Computed values

According to LAK on r2SCAN geometries, an O atom (bonded to 3 Ga; 3.02 Å from the defect) at an O vacancy holding one H (charge -1; as H on metal; the missing O was bonded to 3 Ga; nearest metals Ga at 1.9 Å, Ga at 2.1 Å, Ga at 2.2 Å, Ga at 3.2 Å and Ga at 3.3 Å) in amorphous In-Ga oxide (In:Ga = 1:5) (remark: such values missed their lab check; a learned potential made the glass; metals trap two of the electrons, and in HSE06 such forms are almost never as stable as charge +1) has an electric quadrupole coupling constant C_Q of the O-17 nucleus of 4.60 MHz.

According to optB88-vdW//rev-vdW-DF2, the Al(C₂H₅)(acac) adsorbate on the aluminum-terminated NiAl (100) surface (acac: acetylacetonate) (remark: the same calculation in rev-vdW-DF2 missed its lab check) has a formation energy referenced to solid Al and gas-phase CH₄, H₂O and H₂ of 1.32 eV.